First-principles data

With PBE+D3(BJ), we obtain for Cl incorporated on the S sublattice (Cl_S) (site 1 of 2) in 3R-WS2 (1/32 substitution) a substitution energy of 1.75 eV.

With GGA-PBEsol, we obtain for the (100) surface plane of Rb2S3 (rubidium sulfide) (Cmc2_1, #36) (14.7 Å thick) a specific surface energy of 0.23 J m-2.